DFT results

| Formula | Space group | Method | Maximum local magnetic moment [Bohr magnetons] | Magnetization [T] | Absolute spin polarisation at the Fermi level [%] | E(lowest non-FM order) − E(FM) [meV per magnetic atom] |
|---|---|---|---|---|---|---|
| Ni4Pd5 | I4/mmm | r²SCAN | 0.99 | 0.49 | 80 | 62 |